Calculated properties

compound, system, theory, remark, base-10 logarithm of the uptake rate on Cu(111) relative to SiO2 at 150 °C
clean Cu(111) compared with amorphous SiO2 with an OH density of 4.1 nm⁻², "initial uptake of HfCl4 after the inhibitor CF3COOH (100 Pa; a layer with a one-molecule gap in each cell wherever it stays), gas-phase precursor at a pressure of 10 Pa", transition-state theory on rev-vdW-DF2//r2SCAN+rVV10 (no better than guessing on published processes), "this method missed its lab check on sticking probabilities; first steps on ideal surfaces, not a film's selectivity; one patch of a glass that a learned potential made; the slab has a lower form; this approach missed its lab check on selectivity; uptake on Cu(111) is rough", -5.6